DFT results

According to DFT (r2SCAN), LaCo2GeSi (space group I4mm) has a formation energy from the elements of -0.59 eV/atom. At the DFT (r2SCAN) level, K3W2Mo4As6 (space group I4/mmm) shows a formation energy from the elements of -0.34 eV/atom. According to r²SCAN+rVV10, LiPaN2 (space group Fm-3m) has a formation energy from the elements of -1.40 eV/atom. According to r²SCAN+rVV10, Na2SiS3 (space group Cmc2_1) has a formation energy from the elements of -1.15 eV/atom. According to r²SCAN+rVV10, Ba4AuGaSn2 (space group Amm2) has a formation energy from the elements of -0.69 eV/atom. According to DFT (r2SCAN), NpAl4 (space group Imma) has a formation energy from the elements of -0.31 eV/atom. According to DFT (r2SCAN), chalcopyrite CuAlTe2 has a formation energy from the elements of -0.42 eV/atom. At the DFT-PBE level, KCu2Se2 (space group I4/mmm) (no spin) shows a formation energy from the elements of -0.53 eV/atom. According to DFT (r2SCAN), Li2WN2 (space group P6_3/mmc) has a formation energy from the elements of -0.81 eV/atom. According to DFT (r2SCAN), Pb2O(SO4) (space group C2/m) has a formation energy from the elements of -1.53 eV/atom. Measurements on it find a formation enthalpy of -1182 kJ/mol (298 K). According to DFT (r2SCAN), WMoO6 (space group Pmn21) has a formation energy from the elements of -2.14 eV/atom. According to r²SCAN+rVV10, PbHfF8 (space group I-4m2) has a formation energy from the elements of -3.09 eV/atom. According to r²SCAN+rVV10, LiAsF6 (space group P4_2/m) has a formation energy from the elements of -2.59 eV/atom. According to DFT (r2SCAN), Ti2AlSi3 (space group Amm2) has a formation energy from the elements of -0.55 eV/atom. At the DFT (r2SCAN) level, LiAcRh4 (space group P-6m2) shows a formation energy from the elements of -0.36 eV/atom. According to r²SCAN+rVV10, half-Heusler TiRhSb (space group F-43m) has a formation energy from the elements of -0.94 eV/atom. At the r²SCAN+rVV10 level, BaPH (space group P2_1/m) shows a formation energy from the elements of -0.92 eV/atom. According to r²SCAN+rVV10, PbSi2O6 (space group C2/c) has a formation energy from the elements of -2.31 eV/atom. According to r²SCAN+rVV10, NbPSe (space group Immm) has a formation energy from the elements of -0.86 eV/atom. According to DFT-PBE, CaPtAl2 (space group Cmcm) has a formation energy from the elements of -0.85 eV/atom. According to DFT (r2SCAN), Tm2AlSi2 (space group Immm) has a formation energy from the elements of -0.76 eV/atom. According to DFT (r2SCAN), ZnGa7Te8 (space group R3m) has a formation energy from the elements of -0.34 eV/atom. At the DFT-PBE level, PdCu7 (space group Fm-3m) shows a formation energy from the elements of -0.05 eV/atom. At the DFT (r2SCAN) level, CsLi4GaO4 (space group C2) shows a formation energy from the elements of -1.92 eV/atom.